Calculated properties

We ran r²SCAN+rVV10 with HSE06 band edges on F on Se's site in SiSe2 [I-42d] and found that its emission bandwidth at 300 K for electron capture by a center of charge +1 is 0.49 eV. When F on O's site next to F on O's site in wurtzite BeO [P63mc] is calculated with PBE0, the metastable acceptor ionization energy (0/-1) is 8.61 eV and the metastable (-1/-2) double acceptor level above the valence band is 8.61 eV. When a neutral Sr vacancy defect (Vac_{Sr}) in Sr4Fe4O11 [Cmmm, #65] (Wyck. 2b, frac. coords. 0.5 0 0, Sr-rich environment) is calculated with r²SCAN+U, the ΔEf is 8.68 eV. When Bi-site Pb (Pb_{Bi}) in high-temperature monoclinic bismuth phosphate is calculated with r²SCAN with HSE06 band edges, the no. of unpaired electrons for defect charge +1 is 0.00, the no. of unpaired electrons for defect charge 0 is 1 and the no. of unpaired electrons for defect charge -1 is 0.00. We ran r²SCAN with HSE06 band edges on interstitial Nb in Nb9O21(PO4) [I-4] (remark: further charges may be stable; By its imaginary polar vibration the perfect crystal would distort at 0 K, and these numbers are for the undistorted form) and found that its (+5/+4) transition level above the valence band is 2.98 eV and its (+5/+4) transition level below the conduction band is 0.70 eV. We ran r2SCAN meta-GGA on the monoclinic hafnium oxide (10-1) surface [P2_1/c, #14] (O termination above Hf) and found that its ESS − EV (filled surface states) is 0.14 eV and its directionally averaged tensile surface stress is 1.8 N/m. We ran HSE06 hybrid DFT on the aragonite-type neodymium orthoborate (100) surface (BO3 termination above Nd, from the bulk band edges) (remark: 4f levels left out) and found that its valence band maximum below the vacuum level is 7.14 eV. We ran r2SCAN meta-GGA on the LaPdAuGe2 (100) surface [P4/nmm, #129] (LaPdAuGe2 termination above LaPdAuGe2) and found that its electron work function is 4.06 eV.